Computed values

At the PET-OMat-S (machine-learned potential) level, PtIn4 (Im-3m) shows a formation energy of -0.12 eV per atom.
According to MS1, HgCuF5 (No. 12) (remark: doubtful: it includes the strain energy of another functional's geometry) has a formation energy of -1.38 eV per atom.
According to GGA-PBEsol, NbCa2O4 (No. 139) has a formation energy of -2.88 eV per atom.
At the rev-vdW-DF2 level, PtSn2S6 (No. 12) shows a formation energy of -0.52 eV per atom.